First-principles data

Task: estimate the DFT-HSE06 result for the C–Sr complex (C_O–Sr_Hf) in ordered Hf₀.₅Zr₀.₅O₂ (space group Pc, monoclinic) (polar orthorhombic phase, Hf and Zr in alternate (001) planes, charge +1, spin 1/2, on the O site with 2 Hf and 2 Zr at a mean 2.19 Å, about C1 symmetry, nucleus: Zr with 7 O at 2.01 to 2.31 Å, 3.26 Å from the atom with the most spin) (remark: this charge is never the stable one).
Answer: quadrupole interaction constant eQV_zz/h for zirconium-91 -42.1 MHz, EFG asymmetry parameter η 0.23, Voronoi spin population of the atom 0.012 electrons, net s-electron spin within the atom's projector augmented-wave sphere 0.003 electrons, PAW-sphere p spin population of the atom 0.001 electrons and d contribution to the site's PAW-sphere spin magnetisation 0.007 electrons

Q: What does DD-PBE0 on HSE06 geometries give for a substitutional Be impurity at the Zr site in monoclinic zirconium dioxide (space group P2₁/c, monoclinic) (charge -1, spin 1/2, about C1 symmetry, nucleus: Zr with 7 O at 2.03 to 2.29 Å, 4.25 Å from the atom with the most spin) (remark: this charge is never the stable one)?
A: The quadrupole interaction constant eQV_zz/h for zirconium-91 is 25.1 MHz and the Voronoi spin population of the atom is 0.009 electrons.

Task: estimate the r²SCAN on HSE06 geometries result for Zr on Al's site in wurtzite AlN (space group P63mc) (charge -1, spin 1, about C3v symmetry, nucleus: Zr with 5 N at 2.14 to 2.66 Å, part of the defect and with the most spin) (remark: not checked against measurements).
Answer: quadrupole interaction constant eQV_zz/h for zirconium-91 -17.4 MHz

Q: What does r²SCAN on HSE06 geometries give for the La–vacancy complex (La_Zr–V_O) in zirconium silicate (space group I4₁/amd, tetragonal) (charge 0, spin 1/2, about Cs symmetry, nucleus: Zr with 8 O at 2.10 to 2.28 Å, 3.64 Å from the atom with the most spin) (remark: this charge is never the stable one)?
A: The quadrupole interaction constant eQV_zz/h for zirconium-91 is 24.3 MHz and the Voronoi spin population of the atom is 0.011 electrons.

Task: estimate the DFT-HSE06 result for the Zr–O complex (Zr_Hf–Oᵢ) in ferroelectric orthorhombic hafnia (charge +1, spin 1/2, about C1 symmetry, nucleus: Zr with 8 O at 2.05 to 2.30 Å, part of the defect, 2.2 Å from the atom with the most spin) (remark: this charge is never the stable one; the electron may be partly the host's own).
Answer: quadrupole interaction constant eQV_zz/h for zirconium-91 36.8 MHz, EFG asymmetry parameter η 0.51, Voronoi spin population of the atom -0.009 electrons, net s-electron spin within the atom's projector augmented-wave sphere -0.001 electrons, PAW-sphere p spin population of the atom -0.001 electrons and d contribution to the site's PAW-sphere spin magnetisation -0.006 electrons